DFT results

* pseudomorphic rhenium on tantalum (100), 3 monolayers: r²SCAN+rVV10 surface work function 4.41 eV, d_min(first layer–Ta_sub) 2.75 angstrom, mean Bader charge per first-layer atom -0.65 e, absolute Hirshfeld spin moment per atom of the top layer 0.00 μ_B, surface d-band center vs. E_F, top layer -0.94 eV
* N(CH3)3 on RhAl(110) with mixed Al/Rh termination, 1.01 nm² cell: rev-vdW-DF2 work function of the adsorbate-covered surface at 1.0 per nm² 3.91 eV, average net Bader charge on each adsorbate at 1.0 nm^-2 -0.09 e, work function of the adsorbate-covered surface at 2.0 per nm² 3.21 eV, average net Bader charge on each adsorbate at 2.0 nm^-2 -0.11 e, work function of the adsorbate-covered surface at 3.0 per nm² 2.96 eV, average net Bader charge on each adsorbate at 3.0 nm^-2 -0.08 e